Calculated properties

MgZnO2 (space group R3m, rhombohedral), (11-20) facet, 8.2 Å film by HSE06@PBE => E_vac − E_CBM 3.4 eV
WMoC (space group P2_12_12, orthorhombic), (001) facet, 18.1 Å film by PBEsol => density of states N(E) averaged over approximately E_F ± 0.2 eV 0.582 states/eV per atom
rock-salt MgSe (space group Fm-3m, cubic), (001) facet, 5.4 Å film by SCAN (remark: doubtful: it includes the strain energy of another functional's geometry) => surface energy σ 0.4 J/m2
Y2ScInN4 (space group Cm, monoclinic) by MACE-MPA-0 (machine-learned potential) => formation enthalpy -1.3 eV/atom
SnO, F substituting for O in a sheet, 5.56% F by PBEsol => thickness excluding van der Waals radii 2.494 Å, average bond length at the dopant site (4 nearest neighbors) 2.390 Å, change in the in-plane area per atom -0.401 %
Sn3SiGe4 (space group P3m1, trigonal), Ga replacing Si, 1 in 4 by PBE => a-axis lattice constant 4.287 Å, lattice constant c 14.10 Å, average bond length at the dopant site (4 nearest neighbors) 2.582 Å, ΔV/V (per-atom volumes) 0.413 %
LaNi2Si2, (100) thin film, about 8 Å thick (on the ordered crystal's own axes), with Sr for the outermost La by r2SCAN+rVV10 (remark: doubtful) => density of states N(E) averaged over approximately E_F ± 0.2 eV 0.544 states/eV per atom
FeNi2B3 (space group C2/m, monoclinic) by PBE => formation enthalpy -0.3 eV/atom